Simulation summary

crystal; symmetry; system; measured; theory; result
MnTl4S3; P3m1, trigonal; -; -; r2SCAN; E_FM − E_min (minimum over collinear and non-collinear orders) 223 meV per magnetic atom
GaFeMn6N2; Fm-3m, cubic; -; -; r2SCAN; V/N 12.1 Å³/atom
LiCuS; Pnma; -; -; r2SCAN; V/N 17.3 Å³/atom
Cu2BaSe2; I4/mmm, tetragonal; -; -; PBE; magnetic moment 0.00 Bohr magnetons per atom
Tc2NaTe2I; Imm2, orthorhombic; -; -; r2SCAN+rVV10; "crystal density 4.79 g cm⁻³; E_hull (compound itself excluded from the hull) 797 meV atom⁻¹; cohesive energy E_c 3.33 eV per atom"
Cu2CsClF5; Cc, monoclinic; -; -; r2SCAN; "maximum altermagnetic spin splitting 0.41 eV; average AM spin splitting 0.114 eV; energy of the lowest non-altermagnetic order relative to the lowest altermagnetic order 1.6 meV per magnetic atom"
NbCaN2; R-3m, rhombohedral; -; -; derived from the RPA on formation and cohesion (on PBEsol's orbitals); RPA-calculated energy of formation per atom of nitrogen -2.38 eV
Au3Ho; Pmma, orthorhombic; -; -; PBE; "crystal density 15.68 g cm⁻³; E_hull (compound itself excluded from the hull) 25 meV atom⁻¹; DOS at E_F 0.38 per eV per atom"
monoclinic lutetium(III) oxide; C2/m, monoclinic; -; -; PBE; magnetic moment 0.00 Bohr magnetons per atom
Ba3TiS5; I4/mcm; -; -; PBE; "crystal density 4.08 g cm⁻³; E_hull (compound itself excluded from the hull) 1 meV atom⁻¹; cohesive energy E_c 4.83 eV per atom"
KAgAc2Se4; R-3m; -; -; r2SCAN; V/N 31.1 Å³/atom
CoVO3; Cmcm; -; -; r2SCAN; ΔE_f -2.01 eV per atom
SrPd3Ga2; P6/mmm; -; -; r2SCAN; V/N 18.5 Å³/atom
BaPb2F6; P4mm; -; -; r2SCAN; magnetic moment 0.00 Bohr magnetons per atom
barium calcium carbonate; P2_1/m, monoclinic; -; -; HSE06; calculated energy band gap 6.72 eV
lithium metaborate; Cc, monoclinic; -; -; r2SCAN; magnetic moment 0.00 Bohr magnetons per atom
manganese diiodide; Pnma, orthorhombic; -; MnI2 (CdI2 type, P-3m1): ordered moment 4.6 μB (for Mn, helimagnetic phase); r2SCAN+U+rVV10; "highest magnetic moment on any atom 4.61 μ_B; volume magnetization μ_0M 0.00 T; E(lowest non-FM order) − E(FM) -14 meV per magnetic atom"
SnCdTl2Te4; I-42m, tetragonal; -; -; HSE06; "calculated minimum vertical gap between the valence and conduction bands 1.12 eV; crystal density 7.03 g cm⁻³; E_hull (compound itself excluded from the hull) -23 meV atom⁻¹"
LaBiSb4; C2/m; -; -; r2SCAN; V/N 32.2 Å³/atom
Ga3FeS6; P1, triclinic; -; -; r2SCAN; magnetic moment 0.00 Bohr magnetons per atom
strontium iodide; C2/m, monoclinic; -; -; LDA; calculated energy band gap 3.74 eV
V3O5F; Pm; -; -; r2SCAN+U+rVV10; ΔE_f -2.61 eV per atom
ZnO; P42/mnm; -; ZnO (P63mc): band gap 3.2 eV (300 K); HSE06; calculated energy band gap 2.54 eV
Be5Ni; F-43m, cubic; no spin; -; r2SCAN; "crystal density 3.57 g cm⁻³; cohesive energy E_c 4.19 eV per atom; DOS at E_F 0.17 per eV per atom"